r²SCAN+rVV10 run on Sc adatom on free-standing graphene with a divacancy having 4 edge C atoms substituted by O, TS for passing through the sheet finished: deformation energy of the sheet = 5.77 eV
r²SCAN+rVV10 run on isolated Ta atom on a suspended pristine 1H-MoS2 monolayer, TS for passing through the sheet finished: deformation energy of the sheet = 9.54 eV
r²SCAN+rVV10 run on Ru adatom on a free-standing 1H-MoSe2 monolayer containing a single top-layer Se vacancy, TS for passing through the sheet finished: deformation energy of the sheet = 4.89 eV
r²SCAN+rVV10 run on single Ag atom on unsupported pristine trigonal-prismatic (1H) monolayer MoS2 at 2% equibiaxial tensile strain, TS for passing through the sheet finished: deformation energy of the sheet = 6.41 eV
r²SCAN+rVV10 run on single Au atom on unsupported pristine trigonal-prismatic (1H) monolayer MoS2 at 4% equibiaxial tensile strain, TS for passing through the sheet finished: deformation energy of the sheet = 5.29 eV
r²SCAN+rVV10 run on Ir adatom on a free-standing 1H-WS2 monolayer containing a single top-layer S vacancy, TS for passing through the sheet finished: deformation energy of the sheet = 8.04 eV
r²SCAN+rVV10 run on one Ti atom on free-standing graphene with a six-atom hole (one ring) whose 6 rim atoms each carry one F, at the transition state for passing through finished: deformation energy of the sheet = 2.22 eV
r²SCAN+rVV10 run on Cd adatom on a free-standing 1H-WSe2 monolayer containing a single top-layer Se vacancy, TS for passing through the sheet finished: deformation energy of the sheet = 5.84 eV
r²SCAN+rVV10 run on one Zr atom on free-standing pristine monolayer 1H-MoTe2, at the transition state for passing through (remark: the top is a crossing of two electronic states) finished: deformation energy of the sheet = 3.08 eV
r²SCAN+rVV10 run on one Li atom on suspended single-layer 1H-MoS2 with two vertically aligned S vacancies, one per face, TS for passing through the sheet (remark: the path crosses beside the opening) finished: deformation energy of the sheet = 2.23 eV
r²SCAN+rVV10 run on one Sn atom on free-standing monolayer 1H-MoSe2 with a vacancy of one Mo and three of its Se neighbours (cut from the upper face), at the transition state for passing through (remark: the top is a crossing of two electronic states) finished: deformation energy of the sheet = 1.64 eV
r²SCAN+rVV10 run on one Co atom on free-standing pristine monolayer h-BN, at 6% biaxial tension, at the transition state for passing through finished: deformation energy of the sheet = 5.61 eV
r²SCAN+rVV10 run on one silver atom on an unsupported 1T-phase TiS2 monolayer with one sulfur vacancy on the upper side, TS for passing through the sheet finished: deformation energy of the sheet = 1.91 eV
r²SCAN+rVV10 run on one Y atom on free-standing monolayer GaS with one S vacancy in the upper face, at the transition state for passing through (remark: the highest hop lies on one face, not in the crossing) finished: deformation energy of the sheet = 2.87 eV
r²SCAN+rVV10 run on single Ga atom on a freestanding hexagonal-phase SiO2 bilayer, pristine, TS for passing through the sheet finished: deformation energy of the sheet = 0.13 eV
r²SCAN+rVV10 run on single Co atom on freestanding pristine monolayer GaSe, TS for passing through the sheet finished: deformation energy of the sheet = 2.34 eV
rev-vdW-DF2 run on In adatom on a free-standing 1H-TaS2 monolayer containing a single top-layer S vacancy, TS for passing through the sheet finished: deformation energy of the sheet = 4.97 eV
r²SCAN+rVV10 run on one Pt atom on free-standing monolayer 1H-MoS2 with two neighbouring S vacancies in the upper face, at the transition state for passing through finished: deformation energy of the sheet = 4.85 eV
r²SCAN+rVV10 run on one lithium atom on an unsupported 1T-phase SnS2 monolayer with one sulfur vacancy on the upper side, TS for passing through the sheet finished: deformation energy of the sheet = 1.85 eV
r²SCAN+rVV10 run on single Pt atom on freestanding pristine monolayer HfS2 in the 1T phase, TS for passing through the sheet finished: deformation energy of the sheet = 3.01 eV
r²SCAN+rVV10 run on single Ti atom on S-deficient freestanding monolayer 1H-MoS2, two neighbouring S atoms removed from the top surface, TS for passing through the sheet finished: deformation energy of the sheet = 5.05 eV
r²SCAN+rVV10 run on single Ni atom on S-deficient freestanding monolayer 1H-WS2, two neighbouring S atoms removed from the top surface, TS for passing through the sheet finished: deformation energy of the sheet = 4.61 eV
r²SCAN+rVV10 run on one Ti atom on free-standing pristine monolayer h-BN, at 2% biaxial tension, at the transition state for passing through finished: deformation energy of the sheet = 12.54 eV
r²SCAN+rVV10 run on pristine monolayer hexagonal BN (h-BN), free-standing, with a single rhodium atom on it, TS for passing through the sheet finished: deformation energy of the sheet = 11.17 eV
r²SCAN+rVV10 run on one Ca atom on free-standing monolayer 1H-WSe2 with two Se vacancies, one in each face and as close as they can be, at the transition state for passing through finished: deformation energy of the sheet = 4.70 eV
r²SCAN+rVV10 run on Pd adatom on free-standing graphene with a divacancy having 4 edge C atoms substituted by O, TS for passing through the sheet finished: deformation energy of the sheet = 3.54 eV
r²SCAN+rVV10 run on Bi adatom on free-standing 1L 1H-MoS2 with a V_Mo + 3V_S defect complex of adjacent sites, cut from the upper face, TS for passing through the sheet finished: deformation energy of the sheet = 2.53 eV
r²SCAN+rVV10 run on single Ca atom on Se-deficient freestanding monolayer GaSe, one Se atom removed from the top surface, TS for passing through the sheet finished: deformation energy of the sheet = 4.52 eV
r²SCAN+rVV10 run on single Co atom on freestanding pristine monolayer PtS2 in the 1T phase, TS for passing through the sheet finished: deformation energy of the sheet = 4.99 eV
r²SCAN+rVV10 run on single Au atom on freestanding pristine monolayer PtS2 in the 1T phase, TS for passing through the sheet finished: deformation energy of the sheet = 5.46 eV
r²SCAN+rVV10 run on one Ir atom on free-standing pristine monolayer 1T-HfSe2, at the transition state for passing through finished: deformation energy of the sheet = 2.89 eV
r²SCAN+rVV10 run on single Ir atom on freestanding pristine monolayer HfS2 in the 1T phase, TS for passing through the sheet finished: deformation energy of the sheet = 3.77 eV